DFT-LDA gives tetragonal SrHfO3 in I4/mcm a mean electron effective mass of 0.62 electron masses.
DFT (PBEsol) predicts that tetragonal SiO₂ in I4₁/amd has a mean electron effective mass of 0.42 electron masses. In experiments on SiO2 (amorphous), the electron mass is 0.5 m_e (film, tunnelling effective mass, thermally grown thin oxide, Fowler-Nordheim tunnelling).
DFT (PBEsol) gives tetragonal SrPbHfTiO₆ in I4̄ a mean electron effective mass of 0.80 electron masses.
DFT (PBE) gives orthorhombic Ag₅Cl₃Br₂ in Immm a mean electron effective mass of 0.23 electron masses.
DFT (PBE) predicts that monoclinic Be₃Zn₃S₄Se₂ in Cm has a mean electron effective mass of 0.22 electron masses.
DFT (PBEsol) predicts that a 2D sheet of Mn₂AsPS₆ (remark: doubtful: the gap is so narrow that the bands may be inverted) has a mean electron effective mass of 2.16 electron masses.
DFT (PBE) gives a 2D sheet of V₂MoO₈ a mean electron effective mass of 0.95 electron masses.
GLLB-SC predicts that CaFCl in P3m1 has a mean electron effective mass of 1.25 electron masses.
r²SCAN+D3(BJ) predicts that a 2D sheet of monoclinic Bi₂Sb₄Se₆Te₃ in C2/m (layer number N = 1) has a mean electron effective mass of 0.12 electron masses.
DFT (PBE) gives rhombohedral SnAl₂GeO₆ in R3 a mean electron effective mass of 0.72 electron masses.
LAK predicts that orthorhombic ScNbN₂Br₂ in Pmm2 (remark: doubtful) has a mean electron effective mass of 0.36 electron masses.
r²SCAN+D3(BJ) predicts that Al3Ga3As2P4 in Cm (remark: doubtful) has a mean electron effective mass of 0.35 electron masses.
GLLB-SC predicts that a 2D sheet of orthorhombic WSeTe in Pnnm (number of layers: 2) (remark: doubtful) has a mean electron effective mass of 0.53 electron masses.
DFT-LDA predicts that monoclinic ZnSnO₂ in Cm has a mean electron effective mass of 0.21 electron masses.
DFT (PBE) gives monoclinic SiAsPO₇ in P2₁ a mean electron effective mass of 0.58 electron masses.
DFT (PBEsol) gives tetragonal Mg₂CdZnO₄ in P4/mmm (remark: doubtful: the gap is so narrow that the bands may be inverted) a mean electron effective mass of 0.20 electron masses.